Computed values

## Ba7Ti2Nb4O21 (R-3m)
DFT (r2SCAN) results
formation energy: -3.3 eV/atom

## BaPd5Ga3 (Cmcm)
DFT (r2SCAN) results
formation energy: -0.7 eV/atom